DFT results

[BEEF-vdW] HfPdCu [I4mm]: density of states within about 0.2 eV of the Fermi level = 0.414 states/eV per atom, mean Fermi velocity = 4.798 10⁵ m/s
[DFT-r2SCAN] NiRh3 [I4/mmm] (remark: doubtful): shear modulus (Hill average) = 133.1 GPa, Young's modulus (Hill average) = 340.2 GPa, elastic constant C11 = 378.6 GPa, elastic constant C12 = 201.2 GPa, elastic constant C13 = 188.1 GPa, elastic constant C33 = 391.3 GPa